Simulation summary

Zn2TeSe (Cm), mobile holes (h⁺) | r²SCAN + spin-orbit coupling | highest power factor over relaxation time (300 K) 5.7 ×10¹⁰ W/(m K² s) | highest power factor over relaxation time (600 K) 19 ×10¹⁰ W/(m K² s) | highest power factor over relaxation time (900 K) 33 ×10¹⁰ W/(m K² s)
ErVO4 (I41/amd) | r²SCAN | rms displacement along one axis at 0 K (Er) 0.030 Å | rms displacement along one axis at 0 K (V) 0.036 Å | rms displacement along one axis at 0 K (O) 0.060 Å